Crystal; Symmetry; Case; Theory; Remark; Pair binding energy (positive when binding is favorable) [eV]
copper; Fm-3m; H-N pair (interstitial H and interstitial N), 108-site supercell, 3.57 Å apart, sharing 1 host neighbour, H beside 6 Cu, N beside 6 Cu; PBEsol on rescaled r²SCAN geometries; not checked against measurements; -0.030